Within DFT-r2SCAN, SrCaCd₂O₄ (No. 65) is found to have a volume of 14.2 Å³ per atom.